At the DFT (PBEsol) level, the (010) surface of AlTaO4 in Pbcn (11.3 Å film) shows an E_vac − E_VBM of 7.1 eV. According to SCAN, the (11-20) surface of CsKBr2 in R-3m (7.5 Å film) has an E_vac − E_VBM of 5.5 eV. At the r2SCAN meta-GGA level, rock salt magnesium monosulfide (0 0 1) in No. 225 (thickness t = 15.7 Å) shows an E_vac − E_VBM of 5.8 eV. According to optB88-vdW, the (010) surface of Pb6SeS5 in C2/m (19.2 Å film) has an E_vac − E_VBM of 4.4 eV. According to DFT (PBE), a sheet of 2H-WTe2 in P63/mmc (2 layers) has an E_vac − E_VBM of 4.6 eV. At the PBEsol+D3(BJ) level, Si2CGe (0 1 0) in No. 8 (thickness t = 8.5 Å) shows an E_vac − E_VBM of 4.9 eV. According to DFT-LDA, a (0 0 1)-oriented surface of HfTiO4 (hafnium titanate) in No. 4 (thickness t = 10.1 Å) has an E_vac − E_VBM of 4.8 eV. At the PBEsol+D3 level, a nanosheet of Ga2TeSe (remark: doubtful) shows an E_vac − E_VBM of 5.2 eV. According to DFT (PBE), GaAlAs2 (1 0 0) in No. 5 (thickness t = 14.2 Å) has an E_vac − E_VBM of 5.1 eV. Experimentally, SnO (P4/nmm) has an ionisation energy of 4.65 eV (film, p-type, measured in air, photoelectron spectroscopy in air). According to rVV10, a sheet of SnO in Pnma (2 layers) has an E_vac − E_VBM of 5.3 eV. According to DFT (PBE), Y2Pt2BiSb (11-20) in No. 160 (thickness t = 4.7 Å) has an E_vac − E_VBM of 3.5 eV. At the DFT (PBE) level, a nanosheet of CdTeMoO6 in No. 113 (2 monolayers) shows an E_vac − E_VBM of 7.9 eV.